{"compound": "clean (-111)-oriented monoclinic HfO2 surface", "system": "surface Hf atom (bonded to 6 O, and to N of the adsorbate; 0.9 Å below the adsorbate-free surface's top heavy atom) beside reacted SiH2(NHtBu)2 (split into C4H12NSi (on Hf and O) and C4H10N (on Hf)), surface coverage 0.76 nm⁻²", "method": "r2SCAN ΔSCF on r2SCAN+rVV10 geometries", "remark": "its lab check passed, but had no case like this; other products may be lower; less sure for a transition metal in a compound", "hafnium 4f7/2 core-electron binding energy shift (ΔCEBE) from the same level in the substrate [eV]": 0.27, "ΔBE_initial(Hf 4f7/2) vs. substrate peak [eV]": 0.26, "screening component of the substrate-referenced hafnium 4f7/2 binding-energy shift [eV]": 0.01}
{"compound": "α-cristobalite SiO2(101) surface with 4.9 single silanol groups per nm²", "system": "Hf atom (in C10H18HfNO; bonded to O, N and 5 C, and to O of the surface) of the adsorbed product of the step O-Hf(C5H5)(NMe2)2* + iPrOH → O-Hf(C5H5)(NMe2)(OiPr)* + HNMe2 (earlier: HfCp(NMe2)3 binds at O-H and loses NMe2 as HNMe2), surface coverage 0.61 nm⁻²", "method": "r2SCAN ΔSCF on r2SCAN+rVV10 geometries", "remark": "not checked against measurements; the product may have lower forms; less sure for a transition metal in a compound", "Hf 4f7/2 binding energy shift with respect to Hf coordinated by 3 N and 5 C in gas-phase CpHf(NMe2)3 [eV]": 1.04, "initial-state part of the Hf 4f7/2 shift (relative to Hf bonded to 3 N and 5 C in gaseous HfCp(NMe2)3) [eV]": 1.35, "final-state (screening) part of the Hf 4f7/2 shift (relative to Hf bonded to 3 N and 5 C in gaseous HfCp(NMe2)3) [eV]": -0.31}
{"compound": "TiN(111), with a full layer of NH in the places of the next N", "system": "Hf atom (in Cl3Hf; bonded to 3 Cl, and to 3 N of the surface) of the adsorbed product of the step N-H* + HfCl4 → N-HfCl3* + HCl, coverage 1.08 per nm²", "method": "r2SCAN ΔSCF on r2SCAN+rVV10 geometries", "remark": "not checked against measurements; an idealized termination; the product may have lower forms; less sure for a transition metal in a compound", "Hf 4f7/2 CLS relative to Hf coordinated to 4 Cl in an isolated HfCl4 molecule, with the pre-adsorption surface work function added [eV]": -5.62, "initial-state contribution to ΔCEBE(Hf 4f7/2) w.r.t. Hf bonded to 4 Cl in an isolated HfCl4 molecule, with the work function φ of the adsorbate-free slab added [eV]": -3.22, "screening contribution to the Hf 4f7/2 binding energy shift with respect to Hf bound to 4 Cl in gaseous HfCl4, with the work function of the adsorbate-free surface added [eV]": -2.40}
{"compound": "F/a-Al2O3 at 7.2 F atoms nm⁻²", "system": "Hf atom (bonded to 4 Cl, and to F and O of the surface) of intact adsorbed HfCl4, surface coverage 0.90 nm⁻²", "method": "r2SCAN ΔSCF on r2SCAN+rVV10 geometries", "remark": "not checked against measurements; one small patch, and a learned potential made the glass; the surface is metastable, as it has a lower form; at best metastable, as a reacted form is lower; less sure for a transition metal in a compound", "Hf 4f7/2 CLS relative to Hf coordinated to 4 Cl in an isolated HfCl4 molecule [eV]": -0.95, "Hf 4f7/2 initial-state shift vs. Hf bound to 4 Cl in HfCl4(g) [eV]": -0.06, "Hf 4f7/2 BE shift due to final-state effects, referenced to Hf with 4 bonded Cl neighbors in HfCl4 vapor [eV]": -0.89}